Calculated properties

formula; space group; theory; holes' conductivity mass on HSE06's bands [mₑ]
Ag3Rb3P2; R-3m; a thermal average over PBEsol's bands (fitted to HSE06's, with spin-orbit coupling); 1.251